{"formula": "dried amorphous SiO2 surface with strained, exposed Si and a free OH density of 1.4 nm⁻²", "case": "C atom (in C6H16HfN2; bonded to 3 H and N; C-N 1.44 Å) of reacted Hf(NEtMe)4 (split into C6H16HfN2 (on O and Si) and 2 × C3H8N (on Si)), coverage = 0.69/nm2", "xc": "PBEsol ΔSCF on r²SCAN+rVV10 geometries", "remark": "not checked against measurements; one small patch, and a learned potential made the glass; the surface is metastable, as it has a lower form; other products may be lower", "carbon 1s core-electron binding-energy shift relative to C bonded to 3 H and N in gaseous Hf(NEtMe)4, averaged over 4 such atoms [eV]": 0.48}
{"formula": "β-Si3N4(10-10) termination carrying 4.5 NH2 + 4.5 NH per nm²", "case": "C atom (bonded to 3 H and Al; C-Al 1.98 Å) of intact adsorbed AlMe2Cl, coverage = 0.76/nm2", "xc": "r²SCAN ΔSCF on r²SCAN+rVV10 geometries", "remark": "not checked against measurements", "C 1s core-electron binding energy shift (ΔCEBE) relative to C attached to 3 H and Al in an isolated (CH3)2AlCl molecule [eV]": -2.14, "initial-state contribution to the C 1s core-level shift relative to C bonded to 3 H and Al in gaseous AlMe2Cl [eV]": -1.01, "final-state part of the C 1s binding-energy shift vs. C bonded to 3 H and Al in gas-phase AlMe2Cl [eV]": -1.13}
{"formula": "hydroxylated α-Al2O3(0001) (15.3 bridging OH/nm²)", "case": "C atom (in C12H29N3Ta; bonded to N and 3 C) of the adsorbed product of the step O-H* + Ta(NtBu)(NEt2)3 → O-Ta(NtBu)(NEt2)2* + HNEt2, coverage = 0.73/nm2", "xc": "PBEsol ΔSCF on r²SCAN+rVV10 geometries", "remark": "not checked against measurements; the product may have lower forms", "core-level C 1s binding-energy shift (relative to C bonded to N and 3 C in gaseous Ta(NtBu)(NEt2)3) [eV]": -1.08}
{"formula": "clean Mo(110) surface", "case": "C atom (bonded to H and 2 C, and to 2 Mo of the surface; one of 2 alike) of intact adsorbed RuCp2, coverage = 0.89/nm2", "xc": "PBEsol ΔSCF on r²SCAN+rVV10 geometries", "remark": "not checked against measurements; partly dissociated, with a bond stretched by over 18%", "vacuum-referenced C 1s binding-energy shift (work function of the adsorbate-free surface added) vs. C bonded to H, 2 C and Ru in gas-phase bis(cyclopentadienyl)ruthenium [eV]": -1.16}